## bare Mo(110), band of the in-plane vibration of H bonded to three Mo (mixed with the up-and-down vibration of H bonded to three Mo; 2 modes per cell) at the reacting site after the step BH3 → BH2* + H*, 1.1 nm² cell
r2SCAN+rVV10 results
remark: such values missed their lab check in r2SCAN+rVV10; the product may have lower forms
intensity-weighted centroid of the harmonic frequencies: 801 cm-1
harmonic vibrational frequency upon H-to-D isotopic substitution: 567 cm-1

## interface-adjacent O vacancy for o-HfO2(100) on a-Al2O3, interface 2 + 0.1 Å into o-HfO2, 1 aluminum + 2 hafnium neighbours
TASK results
remark: one site in one model; a metastable level in HSE06; the same calculation in HSE06 missed its lab check
trap level E_t(+2/+1) referenced to E_V of orthorhombic HfO2: 4.24 eV
trap level E_t(+1/0) referenced to E_V of orthorhombic HfO2: 3.29 eV
trap level E_t(0/-1) referenced to E_V of orthorhombic HfO2: 5.26 eV

## silicon dangling bond back-bonded to three silicon atoms near the interface of HfSiO4 with Si(001), 0.5 Å into the Si from interface 2, the lower (001) face of Si against HfSiO4, total charge 0, reaction: Si-F + H2O → Si-OH + HF
r2SCAN+rVV10 + transition-state theory with a kT/h prefactor results
remark: one path at one site in one model; an end point may not be fully relaxed; not checked against measurements
log10(k_forward [s⁻¹]), ZPE included, at 125 °C: 5.9
log10(k_forward [s⁻¹]), ZPE included, at 400 °C: 9.0
zero-point-corrected log10 of the reverse reaction rate in s⁻¹ at 125 °C: 5.3
zero-point-corrected log10 of the reverse reaction rate in s⁻¹ at 400 °C: 8.6

## adlayer of EtCp on Al-terminated NiAl(100), periodic surface cell of 1.0 square nanometres
r2SCAN+rVV10//rev-vdW-DF2 results
remark: not checked against measurements; at best metastable in rev-vdW-DF2; a forced packing, past saturation
adsorbate formation energy averaged over the layer, 5.0 nm⁻², with chemical potentials set by CH4(g) and H2(g): 7.23 eV

## clean monoclinic WO3(001), reaction AlMe3 → AlMe2* + Me* (dissociative adsorption), 1.08 nm² simulation cell
rev-vdW-DF2//r2SCAN+rVV10 results
remark: not checked against measurements
reaction energy with the separated reactants as the zero of energy, to the product: -0.40 eV

## gaseous ScCl2(NHtBu), name: (tert-butylamido)dichloroscandium
r2SCAN-D4//ωB97X-D3(BJ) results
remark: not checked against measurements
vertical ionisation energy (VIE): 8.91 eV
IE_ad (rearranged cation structure): 8.06 eV
EA (vertical): 0.95 eV
adiabatic electron affinity: 1.16 eV
VDE of the anion: 1.35 eV

## (001) SnF4 surface, reaction SnBr3* + F* → Sn vacancy + SnFBr3(g) at a top Sn atom (originally bonded to 6 F), in-plane supercell area: 1.65 nm2
r2SCAN+rVV10 results
remark: not checked against measurements; a state may be metastable
energy to desorb the etch product: 2.40 eV

## P at the coincidence interface of Ru(0001) with Ti(0001), one solute atom per 1.01 nm², matched at 16:13 surface cells, rotated by 13.9°, Ti strained by 2.2% and 2.2%
DFT-r2SCAN results
remark: this method missed its lab check; an idealized interface, with no sites tried inside the Ti; a lower structure may exist; the conductor would break within itself first
solute-induced change in the work of separation per solute atom in the Rice-Wang model, solute on the Ru side after fracture (negative = embrittling): -1.06 eV
work of separation with solute minus that without, per area (solute on the Ru side of the fracture): -0.17 J m-2

## pre-reactive complex in the gas-phase reaction of InCl3 with (CH3)2NNH2 forming In(CH3N(CH3)NH)Cl2 and HCl, total electron spin 0
r2SCAN-D4//ωB97X-D3(BJ) results
remark: not checked against measurements
ΔH(298 K) relative to separated reactants: -143.7 kJ mol⁻¹

## clean monoclinic HfO2(-111) surface, I atom (in I3Si; bonded to Si) of reacted SiI4 (split into I3Si (on Hf and O) and I (on Hf)), θ = 0.76 nm⁻²
r2SCAN+rVV10 results
remark: other products may be lower
I-Si bond distance: 2.42 Å
z coordinate relative to the highest non-hydrogen atom of the slab without adsorbate: 3.0 Å

## (0001) face of beta-Si3N4 carrying 6.0 NH2 sites and 6.0 NH sites per nm², band of the rock of CH3 bonded to N (the 3rd highest in wavenumber of 3 such; 2 modes per cell) at the reacting site after the step N-H* + Mo(NtBu)2(NMe2)2 → N-Mo(NtBu)2(NMe2)* + HNMe2, slab model with a cell area of 1.5 nm²
r2SCAN+rVV10 results
remark: such values missed their lab check in r2SCAN+rVV10; the product may have lower forms
intensity-weighted centroid of the harmonic frequencies: 1075 cm-1
harmonic vibrational frequency upon H-to-D isotopic substitution: 830 cm-1

## W(CH3)(CH)(ads) → W(CH)(ads) + CH3(ads) on W(110)
harmonic transition-state theory on r2SCAN+rVV10//rev-vdW-DF2 results
remark: the same calculation in rev-vdW-DF2 missed its lab check on barriers
log₁₀ of the forward rate constant k_f (s⁻¹) at 200 °C: 5.5
log₁₀ of the forward rate constant k_f (s⁻¹) at 300 °C: 6.8
log₁₀ of the forward rate constant k_f (s⁻¹) at 400 °C: 7.6
common logarithm of the rate constant of the back reaction in s⁻¹ per site, at 300 °C and unit coverages: 7.6